Calculated properties

INT2 for Ta–O bond cleavage in TaO(OH)$_{2}$-OTaO(OH)$_{2}$ (Ta$_{2}$O$_{5}$ cluster model) by aqueous HF$_{2}$⁻, no further explicit waters, etchant at 1 mol/L, a path on which the metal first binds the new group; at this point: with the bond whole and a new group other than water on the metal | B3LYP-D4/C-PCM | r(Ta–O_leaving) 2.019 angstrom